hydroxylated α-cristobalite SiO<sub>2</sub>(101) (single silanols, 4.9 OH/nm²), reaction O-SiH(NMe2)2* + NH2 → O-SiH(NMe2)(NMeCH2)* + NH3 (hydrogen abstraction by a radical; following O-H* + SiH(NMe2)3 → O-SiH(NMe2)2* + HNMe2; the grafted Si is bonded to one O of the surface), 1.63 nm² cell by r2SCAN+rVV10 => ΔE<sub>ZPE</sub> for the forward barrier from the adsorbed state -0.08 eV, ΔZPE‡ relative to the separated reactants -0.01 eV, zero-point contribution to the reaction energy, with reactants and products each at infinite separation 0.03 eV
hydroxylated α-Al2O3(0001), with 15.3 bridging OH per nm², Ge atom (bonded to 2 Cl, and to O of the surface) of intact adsorbed GeCl2, coverage 0.73 per nm² by r2SCAN ΔSCF on r2SCAN+rVV10 geometries (remark: not checked against measurements; a 3p hole stands in for the 3d one) => Ge 3d5/2 XPS peak shift in binding energy, referenced to Ge with 2 bonded Cl neighbours in GeCl<sub>2</sub> vapour -3.16 eV, initial-state contribution to the germanium 3d5/2 chemical shift from germanium with 2 bonded chlorine neighbours in GeCl<sub>2</sub> vapour -1.97 eV, electronic relaxation part of the germanium 3d5/2 XPS shift, referenced to Ge attached to 2 Cl in GeCl<sub>2</sub> vapour -1.19 eV
Si0.5Ge0.5(100)-(2×1), with one H on each dimer atom, surface Ge atom (bonded to 2 H and 2 Ge; 0.1 Å above the adsorbate-free surface's top heavy atom) beside reacted H2O2 (split into 2 × OH (on Si)), coverage 0.82 per nm² by r2SCAN on r2SCAN+rVV10 geometries (remark: one random arrangement of the alloy; other products may be lower) => Ge Bader charge (ground state) 0.57 e, Ge Bader charge (core-hole state, incl. hole charge) 0.39 e
β-phase Si<sub>3</sub>N<sub>4</sub> (0001) surface with areal densities of 6.0 NH<sub>2</sub>/nm² and 6.0 NH/nm², band of the symmetric N-H stretch of weakly hydrogen-bonded NH2 bonded to Si (5 modes per cell) at the reacting site before the step N-H* + Hf(NEtMe)4 → N-Hf(NEtMe)3* + HNEtMe, 1.5 nm² cell by rev-vdW-DF2 (remark: such values missed their lab check in r2SCAN+rVV10) => intensity-weighted centroid of the harmonic frequencies 3392 cm-1
gas-phase reaction SnCl3(NEt2) → SnCl3(NHEt) + C2H4 by ωB97M-V//PBE0-D3(BJ) (remark: not checked against measurements) => one-step activation enthalpy at 298 K 290.4 kJ mol⁻¹, one-step activation free energy at 298 K and 1 bar 289 kJ mol⁻¹, one-step activation free energy at 500 K and 1 bar 289 kJ mol⁻¹, one-step activation free energy at 700 K and 1 bar 289 kJ mol⁻¹
W2C in P-31m, dissolved Ni, rich limits set by the pure elements or spontaneous vacancies, ignoring other compounds by optB86b-vdW on r2SCAN geometries (remark: the same calculation in r2SCAN missed its lab check) => equilibrium activation energy for diffusion by the W vacancy mechanism, relative to its most stable site (W-rich limit) 4.18 eV, Q (V_W mechanism, equilibrium, C-rich, from the most stable site) 4.10 eV
4H-SiC, chlorine replacing carbon, 4H polytype, charge +2, spin 1/2, on the hexagonal site of C, about Cs symmetry by r2SCAN on HSE06 geometries => total net spin on carbon atoms 0.27 electrons, total net spin on chlorine atoms 0.02 electrons, total net spin on silicon atoms 0.71 electrons
bare W(110), reaction MoO2Cl2 → MoOCl2* + O* at a full inhibitor layer of butylphosphonic acid (bound by BuPO3H2 → PC4H10O3* + ½ H2; 5.4 per nm²), 1.48 nm² cell, gas at 10 Pa by transition-state theory on optB88-vdW//r2SCAN+rVV10 (remark: not checked against measurements; a higher saddle may lie on the way; from a constrained structure, not a true saddle; other bonds change too; the adsorbed precursor is ionized, so this holds only at about one per cell; the inhibitors move aside, over an unknown barrier; the product can fall back, so it assumes a further step that takes 1 s; the top may be a constrained point on the way into the layer; with estimated vibrations) => log10 of the site-normalised net rate (s⁻¹) at 250 °C, parallel reactions not considered -11.4, log10 of the site-normalised net rate (s⁻¹) at 400 °C, parallel reactions not considered -10.2, log10 of the site-normalised net rate (s⁻¹) at 550 °C, parallel reactions not considered -10.9
amorphous InGaZnO_x (In/Ga/Zn molar ratio 1/1/4), O atom (neighbours Zn at 2.01 Å (which has 4 O), Zn at 2.03 Å (4 O), Zn at 2.03 Å (4 O), Zn at 2.04 Å (4 O); 1.97 Å from the defect) at an O vacancy (charge +1; the missing O was bonded to 4 Zn; nearest metals Zn at 1.8 Å, Zn at 1.9 Å, Zn at 2.0 Å, Zn at 3.0 Å and Zn at 3.3 Å) by DFT (r2SCAN) (remark: a learned potential made the glass; it may ionize in a larger cell; this form is never the stable one in HSE06) => s-projected atomic spin population (PAW sphere) 0.006 electrons, α minus β p-electron population in the atom's PAW sphere 0.022 electrons
hexagonal GeO<sub>2</sub>, germanium vacancy defect, charge -3, spin 1/2, about C1 symmetry, nucleus: O with 2 Ge at 1.74 to 1.91 Å, part of the defect, 3.72 Å from the atom with the most spin by r2SCAN on HSE06 geometries (remark: this charge is never the stable one; in a test radical the isotropic part was over 25% off the all-electron value) => ¹⁷O A<sub>iso</sub> -0.13 MHz, b(¹⁷O) in A∥ = a + 2b -0.37 MHz
isolated neutral K–As atom pair, lowest electronic state found, classical scattering by the repulsive part of the potential, by centre-of-mass energy by scalar-relativistic Hartree-Fock (remark: not checked against measurements) => diffusion cross section at 100 eV 4.01 Å², diffusion cross section at 300 eV 2.31 Å², diffusion cross section at 1000 eV 1.11 Å², diffusion cross section at 3000 eV 0.544 Å²
H diffusion in bulk fcc Ag by DFT (PBEsol) (remark: the same calculation in r2SCAN missed its lab check) => energy penalty for substitutional occupancy by H relative to its most stable state there 0.86 eV, energy of interstitial H above the most favourable H configuration there 0.00 eV
elementary step Al(C<sub>2</sub>H<sub>5</sub>)F* + * → AlF* + C<sub>2</sub>H<sub>5</sub>* on Al-terminated Al<sub>3</sub>Ta(110) by optB88-vdW//rev-vdW-DF2 (remark: this method puts whole depositions too far uphill) => energy of reaction with all species adsorbed separately 0.78 eV
the gas-phase dissociative electron attachment e⁻ + AlMe2(OSiH3) → AlMe2 + SiH3O⁻ by PBE0-D3(BJ)//ωB97X-D3(BJ) (remark: not checked against measurements) => thermodynamic threshold energy at 0 K 2.58 eV
m-HfO<sub>2</sub> (P21/c) with Zr on 50% of cation sites, layered dopant ordering in contiguous cation planes normal to the polar-phase c axis, stress-free, Hf16Zr16O64 cell by DFT (r2SCAN) (remark: not checked against measurements) => mean optical dielectric constant 4.70
clean GaN(10-10), C atom (bonded to 2 O and C, and to N of the surface) of intact adsorbed acetic acid, coverage 1.01 per nm² by PBEsol ΔSCF on r2SCAN+rVV10 geometries (remark: not checked against measurements; at best metastable, as a reacted form is lower) => C 1s CLS vs. the C site with 2 O and one C as bonded neighbors in gas-phase AcOH -2.50 eV
O-vacancy defect in low-density a-InGaZnO<sub>4</sub> (4.75 g cm⁻³), 168-atom sample no. 6 by hybrid DFT (HSE06) (remark: a learned potential made the glass; not checked against measurements) => long-range diffusion barrier relative to the most stable site, q = +2 1.80 eV
Si atom adsorbed on the mixed Si–Y termination of CrB-type YSi(001), ideal cut by RPBE (remark: not checked against measurements; this ideal face wouldn't be stable in equilibrium) => E<sub>form</sub>^eff (T = 300 °C, vs. bulk crystal at exact stoichiometry) -0.11 eV
bare TiN(100) versus amorphous SiO2 with 4.1 OH per nm², initial uptake of (2,4-dimethylpentadienyl)(ethylcyclopentadienyl)ruthenium after the inhibitor acetylacetone (enol) (100 Pa; a layer with a one-molecule gap in each cell wherever it stays), precursor at 10 Pa by transition-state theory on rev-vdW-DF2//r2SCAN+rVV10 (no better than guessing on published processes) (remark: this method missed its lab check on sticking probabilities; first steps on ideal surfaces, not a film's selectivity; one patch of a glass that a learned potential made; the limits are for a further step that takes 1 s or no time; the slab has a lower form; this approach missed its lab check on selectivity; uptake on SiO2 is rough; uptake on TiN(100) may be too low) => lower limit of log10(uptake rate on TiN(100) / uptake rate on SiO<sub>2</sub>) at 150 °C -64.0, upper-bound log10 uptake-rate ratio TiN(100)/SiO<sub>2</sub> at 150 °C -54.6
In<sub>2</sub>O<sub>3</sub> (Ia-3) doped with lutetium to 9.5×10²⁰ cm⁻³ (3.12% of the indium sites), periodic array of neutral dopants, site beside 6 O, at the undoped r2SCAN lattice, site symmetry 2 by DFT (r2SCAN) (remark: not checked against measurements; another form is close in energy, and other methods may prefer it) => linear lattice strain per unit dopant concentration 0.44 Å3, computed lattice-strain component of ΔE<sub>g</sub> upon doping -0.007 eV
gas-phase reaction ZnEt2(NH3) → ZnEt2 + NH3 by CCSD(T)//PBE0-D3(BJ) (remark: not checked against measurements) => BDE_298 32.2 kJ mol⁻¹
the aqueous equilibrium [Au(H2O)2]⁺ + SO3²⁻ ⇌ [Au(SO3)(H2O)]⁻ + H2O, ligand, in any protonation state: sulfite by PBE0-D3(BJ)/SMD//B3LYP-D4 with 12 explicit outer waters (remark: the same calculation in ωB97M-V/SMD missed its lab check; the method's mean absolute error on like measurements is 2.2 log units) => decadic logarithm of the complexation constant at 25 °C 19.3
amorphous InGaZnO_x (In/Ga/Zn molar ratio 10/1/1), hydroxyl's O at interstitial H (charge +1) by r2SCAN with a full core hole (remark: such values missed their lab check; a learned potential made the glass; some sites aren't minima in HSE06; some sites include a lasting rearrangement of the glass) => centroid of the O K-edge X-ray absorption spectrum from 528 to 548 eV, broadened by 1 eV, aligned to the experimental peak of ZnO and averaged over the 4 O sites coordinated by 2 In and 1 Zn 539.19 eV, 7-site mean of the normalised first moment M<sub>1</sub>/M<sub>0</sub> of the O K-edge XAS for absorbers bonded to 3 In (528–548 eV integration window, 1 eV broadening, calibrated against the measured ZnO peak) 539.22 eV, chemical shift of the O K-edge NEXAFS onset from the same atom's defect-free value, mean across 15 sites 2.06 eV, shift in the O K-edge onset energy relative to the same atom in the defect-free structure, lowest value among 15 sites 1.07 eV, O K-edge absorption onset shift relative to the same atom without the defect, maximum over 15 sites 2.41 eV, SD (1σ) of the shift in O K-edge XANES onset energy over 15 sites 0.36 eV
the gas-phase dissociative electron attachment e⁻ + GeMeCl → GeMe + Cl⁻ by r2SCAN-D4//ωB97X-D3(BJ) (remark: not checked against measurements) => thermodynamic threshold energy at 0 K 0.62 eV
CH<sub>2</sub>CHCHCH<sub>2</sub>/Ru(0001), 1.02 nm² cell by RPBE//rev-vdW-DF2 (remark: a forced packing, past saturation) => average E<sub>ads</sub> at 4.9 adsorbates/nm², negative for exothermic adsorption 0.37 eV
vacant O site near the interface of (001)-oriented monoclinic HfO<sub>2</sub> on amorphous SiO<sub>2</sub>, 1.7 Å into the monoclinic HfO2 from interface 2, at a site bonded to 3 Hf by hybrid DFT (HSE06) (remark: one site in one model; this method missed its lab check) => trap energy above the monoclinic HfO<sub>2</sub> valence band, +1/0 transition 4.14 eV, (+1/0) charge transition level below the CBM of monoclinic HfO<sub>2</sub> 1.54 eV, trap energy E<sub>T</sub> − E<sub>V</sub> for the +1/0 transition, with respect to the a-SiO<sub>2</sub> valence band 4.75 eV, trap depth below the conduction band of amorphous SiO<sub>2</sub>, +1/0 transition 2.73 eV, trap energy above the monoclinic HfO<sub>2</sub> valence band, 0/-2 transition 5.56 eV, (0/-2) charge transition level below the CBM of monoclinic HfO<sub>2</sub> 0.12 eV
V_O filled by two H in amorphous Ga-Zn-O, Ga:Zn = 1:2, mean over sites by DFT (r2SCAN) (remark: a learned potential made the glass; not checked against measurements) => lowest saddle-point energy relative to the initial site for one H hop between metals, q = 0 0.59 eV, minimum elementary-step reaction barrier from two metal-coordinated H to one metal-coordinated H plus a hydroxyl (defect charge 0) 1.45 eV, minimum single-hop activation energy for 2 M–H → H<sub>2</sub> (q = 0) 1.42 eV
wurtzite GaN with 8.33% Y on the cation sublattice, (0001) film at -2% biaxial strain, one quasi-random Ga44Y4N48 cell by r2SCAN+rVV10 => average Bader charge of Ga 1.66 e, average Bader charge of Y 1.98 e, average Bader charge of N -1.69 e
cubic Al in Fm-3m, helium at an interstitial site, in the lowest form on its migration path by DFT (r2SCAN) (remark: a rival form or path lies close; the same calculation in PBEsol missed its lab check) => defect relaxation volume 13.3 Å3
oxygen vacancy (V_O) in amorphous indium zinc oxide with In:Zn = 2:1, 168-atom sample no. 4 by HISS + transition-state theory with r2SCAN prefactors (remark: a learned potential made the glass; not checked against measurements) => log10 diffusion coefficient (cm²/s) of the defect with charge +2 at T = 100 °C -19.5, log10 diffusion coefficient (cm²/s) of the defect with charge +2 at T = 200 °C -15.4, log10 diffusion coefficient (cm²/s) of the defect with charge +2 at T = 300 °C -12.7, log10 diffusion coefficient (cm²/s) of the defect with charge +2 at T = 400 °C -10.9
amorphous In-Ga-Zn oxide (In:Ga:Zn = 5:1:6), O atom (bonded to 2 In and 2 Zn at 2.01 to 2.29 Å), defect-free, quenched sample 3 by LAK on r2SCAN geometries (remark: such values missed their lab check; a learned potential made the glass) => nuclear quadrupole coupling constant C_Q of ¹⁷O -3.05 MHz
gas-phase dissociative ionization e⁻ + AsMe2(NCO) → AsMe2⁺ + NCO + 2 e⁻ by B2GP-PLYP-D3(BJ)//ωB97X-D3(BJ) (remark: not checked against measurements) => thermodynamic threshold energy at 0 K 11.44 eV